formula  system  theory  remark  ²⁹Si isotropic hf coupling (A_xx + A_yy + A_zz)/3 [MHz]  A_dip(²⁹Si) (A∥ = A_iso + 2A_dip) [MHz]
diamond cubic silicon  Mg on a lattice site, charge 0, spin 1, about C3v symmetry, nucleus: Si with 4 Si at 2.35 to 2.36 Å, 5.81 Å from the atom with the most spin, mean of 6 alike  r2SCAN on HSE06 geometries  the isotropic part lacks core polarization  -3.66  -1.18